UNi2In (Fm-3m): calculated and measured properties

Band gap: calculated: BEEF-vdW 0.00 eV; r2SCAN+rVV10 0.00 eV; r²SCAN 0.00 eV; HSE12s 0.00 eV; PBEsol+SOC 0.00 eV; r2SCAN+SOC 0.00 eV; HSE12 0.00 eV; GGA-PBEsol 0.00 eV; MS0 0.00 eV; LDA+SOC 0.00 eV; HSE06 0.00 eV; HISS 0.00 eV; LDA 0.00 eV | experiment: 0 eV (MnCu2Al type, a metal, no gap)